trigonal Ge3Ga3Sb3SeS2 (space group P31m), uniaxial [11-20] strain of -2% by rVV10 → calculated energy band gap 0.17 eV
rhombohedral Sc5Al2N7 (space group R-3m) by DFT (r2SCAN) → calculated energy band gap 0.67 eV